DFT results

## ordered Mo0.5W0.5S2, two-dimensional crystal
r2SCAN meta-GGA results
ionization potential: 6.03 eV

## (0001) h-magnesium oxide surface (space group P6_3/mmc), t_film = 10.6 Å
r2SCAN meta-GGA results
ionization potential: 5.81 eV
measured: MgO (Fm-3m): ionisation energy = 9.1 eV (UPS)

## ZnCl2 (space group Pna21), (100) surface, 12.8 Å film
DFT-LDA results
ionization potential: 7.32 eV

## (100) tetragonal lead bromide surface (space group P4_2/mnm), t_film = 10.6 Å
HSE06@PBE results
remark: doubtful: the step to a band edge, which was taken from another method's bands, may not hold here
ionization potential: 7.03 eV